First-principles data

formula	system	theory	remark	electron-impact TICS at 70 eV [Å²]	electron-impact TICS at 100 eV [Å²]	electron-impact TICS at 200 eV [Å²]	electron-impact TICS at 500 eV [Å²]	electron-impact TICS at 1000 eV [Å²]
gaseous PtH	name: platinum monohydride	binary-encounter-Bethe (BEB) theory on Hartree-Fock orbitals with an ωB97M-V threshold	not checked against measurements; its ionization threshold is unsure; Hartree-Fock's electronic state may differ from DFT's	7.24	7.02	5.63	3.37	2.06